DFT results

Within B3LYP-D4/C-PCM, the second transition state in the aqueous oxidation of the Si-Si bond of Si(SiH3)(OH)2-SiH3 (a cluster model of silicon) by peracetic acid with HF (3 further explicit waters, etchant at 1 mol/L, its parts already together, multistep oxidation; at this point: Si-O forms, Si-Si breaks, O-O breaks and 3 H transfers) is found to have a Si-Si distance (bond to the leaving group) of 2.419 Å and a magnitude of the imaginary frequency of 394 cm-1. Within B3LYP-D4/C-PCM, the intermediate in the aqueous oxidation of the Si-Si bond of Si(OH)2F-SiH3 (a cluster model of silicon) by peracetic acid (3 further explicit waters, etchant at 1 mol/L, multistep oxidation; at this point: adduct) is found to have a Si-Si distance (bond to the leaving group) of 2.366 Å. the intermediate in the aqueous oxidation of the Si-Si bond of Si(BH3⁻)(SiH3)(OH)-SiH3 (a cluster model of silicon with boron) by HO2⁻ (3 further explicit waters, etchant at 1 mol/L, multistep oxidation; at this point: with the bond whole) was studied in B3LYP-D4/C-PCM (remark: continuum solvation is poor at so high a charge), where its Si-Si distance (bond to the leaving group) equals 2.362 Å. the second intermediate in the aqueous cleavage of the Si-Si bond of SiF-Si at a corner of a ten-atom cage cut from silicon and capped with H, as on a (111) face (a cluster model of silicon) by HF (3 further explicit waters, etchant at 1 mol/L, associative path; at this point: with the bond broken and a new group on the center) was studied in B3LYP-D4/C-PCM, where its Si-Si distance (bond to the leaving group) equals 3.795 Å.